Simulation summary

According to PBEsol, ZnCoIrZr (F-43m) has a B0 of 200 GPa.
According to PBEsol, Rh5Cr (P-62m) has a formation energy of -0.07 eV/atom.
At the r2SCAN+rVV10 level, the (10-10) surface of NiAs-type AlP (P63/mmc) (9.3 Å film) (remark: doubtful: it includes the strain energy of another functional's geometry) shows a surface energy of 1.36 J/m².
At the HSEsol level, the TlSbO4(010) surface (Cmmm) (10.8 Å film) shows an electron affinity (EA) of 6.98 eV.
According to optB88-vdW, the IrCaSr2(010) surface (Pnma) (14.5 Å film) has an electronic DOS in a window of about ±0.2 eV centered on the Fermi energy of 0.422 states/eV per atom.
According to r2SCAN+D3(BJ), the HfGe2BiO8(100) surface (I-4m2) (6.8 Å film) has an electron work function of 6.94 eV.
At the PBEsol level, the (11-20) surface of NiCuF6 (R-3) (4.9 Å film) shows a maximum site-projected spin moment of 1.810 μ_B.
According to HSE06, a neutral S vacancy (site 5 of 5) in CdZn5S5Se (Cm) (36-atom cell, from the pure elements) has a defect formation enthalpy ΔHf of 3.59 eV.
According to vdW-DF3-opt2, the BiYO4(010) surface (C2/c) (5.5 Å film) has an electron affinity (EA) of 5.81 eV.
At the SevenNet-l3i5+D3(BJ) (machine-learned potential) level, a sheet of ZnPS3 (R-3) (4 layers) shows an energy of cleavage of 0.35 J/m².
According to LDA (VWN), Ag2SrBaSb2Se6 (Pm) has a theoretical bandgap energy of 0.62 eV.
According to PBEsol, a neutral lanthanum antisite on the sodium site (La_Na) (site 2 of 2) in TlLaNa2I6 (R3) (30-atom cell) has a theoretical width of the largest electronic gap close to EF of 2.452 eV and a theoretical gap between the highest occupied and lowest unoccupied levels of 0.133 eV.